At the PBEsol level, the (11-20) surface of NaNbO3 (space group R3c) (8.2 Å film) shows a specific surface energy of 1.03 J/m^2. According to PBE, the (11-20) facet of hexagonal close-packed aluminum (8.5 Å thick) has a specific surface energy of 0.92 J/m^2. Experimentally, Al (Fm-3m) has a mean surface energy of 0.98 J/m² (crystal-vapor). At the PBEsol level, the (010) surface of Pb5SnSe6 (space group C2/m) (19.3 Å film) shows a specific surface energy of 0.42 J/m^2. At the PBE level, the (010) facet of Sn2STe (space group Cm) (6.4 Å thick) (remark: doubtful: it includes the strain energy of another functional's geometry) shows a specific surface energy of 0.30 J/m^2. At the r²SCAN level, the (010) facet of Si5C3 (space group Cm) (8.0 Å thick) (remark: doubtful: it includes the strain energy of another functional's geometry) shows a specific surface energy of 1.16 J/m^2. According to PBE, the (001) facet of beta-TaNO (space group P21/c) (5.1 Å thick) (remark: doubtful: it includes the strain energy of another functional's geometry) has a specific surface energy of 1.37 J/m^2. At the PBEsol level, the (311) surface of Sr (space group Im-3m) (9.4 Å film) shows a specific surface energy of 0.46 J/m^2. At the optB88-vdW level, the (100) surface of TaNbAsP (space group Imm2) (8.4 Å film) (remark: doubtful: it includes the strain energy of another functional's geometry) shows a specific surface energy of 2.52 J/m^2.